Calculated properties

wurtzite AlN, selenium at the nitrogen position, defect charge of -1 | PBEsol | distance from Se to Al (the 2 nearest Al) 2.28 Å | stretching force constant between Se and Al (the 2 nearest Al) 10.3 eV/Å² | distance from Se to Al (the 3rd nearest Al) 2.33 Å | stretching force constant between Se and Al (the 3rd nearest Al) 7.8 eV/Å² | distance from Se to Al (the 4th nearest Al) 2.39 Å | stretching force constant between Se and Al (the 4th nearest Al) 5.8 eV/Å²